Computed values

TiMoS3Se in Cm, on the lattice of TiZrS3Se | optB86b-vdW | magnetization M 0.30 μ_B/atom
Ga$_3$SbN$_3$As in P3m1, no. 156 | HSE06 | DOS within ~0.2 eV of E$_F$ 0.192 states/eV per atom | C$_{11}$ 147.3 GPa | C$_{12}$ 78.57 GPa | C$_{13}$ 3.72 GPa | C$_{33}$ 31.46 GPa | C$_{44}$ -2.54 GPa
Ag2CdVTe4 in I-42m, -1.5% uniaxial strain along [001], other dimensions held | N12 | magnetization M 0.12 μ_B/atom
scheelite-type BaMoO$_4$ in I4$_1$/a, no. 88, under uniaxial strain of +1.6% in the [100] direction | PBEsol | elastic strain energy 0.661 meV atom⁻¹ | uniaxial stress (+ tensile, − compressive) 0.820 GPa